Computed values

Ba4AgTlI2 (space group P2/m, no. 10) / r2SCAN+rVV10 / enthalpy of formation -0.97 eV/atom
SrCa12Ag6 (space group Im-3) / r2SCAN / reflectance at a wavelength of 450 nm 60 % / reflectance at a wavelength of 550 nm 70 % / reflectance at a wavelength of 633 nm 75 % / reflectance at a wavelength of 650 nm 75 %